Calculated properties

## alpha-B (R-3m), -2% biaxial strain in the (0001) plane
PBEsol results
remark: doubtful
electron band mass: 1.01 m₀
expt.: unstrained B (β-rhombohedral, R-3m): electron mass 4.5 m_e